First-principles data

SrAu2Sn2 [I4/mmm] was studied in WC, where its density of states within about 0.2 eV of the Fermi energy equals 0.426 states/eV per atom.
Within HISS, C15 TaV2 [Fd-3m] (-0.8% biaxial strain in the (111) plane) is found to have a density of states within about 0.2 eV of the Fermi energy of 1.065 states/eV per atom, a strain energy of 0.340 meV/atom and an average in-plane normal stress (+ tensile, − compressive) of -0.943 GPa.
Mg2Rh4AlSi [P4/mmm] was studied in PBEsol, where its density of states within about 0.2 eV of the Fermi energy equals 0.179 states/eV per atom, its GH equals 99.69 GPa, its isotropic Young's modulus in the Voigt–Reuss–Hill (VRH) scheme equals 253.7 GPa, its elastic stiffness coefficient c11 equals 319.3 GPa, its elastic stiffness coefficient c12 equals 125.2 GPa and its elastic stiffness coefficient c13 equals 115.1 GPa.
Within LDA, Sc2RuPt [P4/mmm] (+1% biaxial strain in the (100) plane) (remark: doubtful) is found to have a density of states within about 0.2 eV of the Fermi energy of 0.249 states/eV per atom and a mean Fermi velocity ⟨vF⟩ of 5.091 10⁵ m/s.
Ti2ZnSn [I-4m2] was studied in HSE06, where its density of states within about 0.2 eV of the Fermi energy equals 0.461 states/eV per atom and its mean Fermi velocity ⟨vF⟩ equals 2.749 10⁵ m/s.
Rh5Cd [P4/mmm] was studied in r2SCAN, where its density of states within about 0.2 eV of the Fermi energy equals 1.263 states/eV per atom.
Zr2InN [R-3m] (on the lattice of Ti2InN) was studied in HSE03, where its density of states within about 0.2 eV of the Fermi energy equals 0.253 states/eV per atom and its mean Fermi velocity ⟨vF⟩ equals 5.703 10⁵ m/s.
MgRuIn [Pmmm] was studied in r2SCAN, where its density of states within about 0.2 eV of the Fermi energy equals 0.662 states/eV per atom and its mean Fermi velocity ⟨vF⟩ equals 4.381 10⁵ m/s.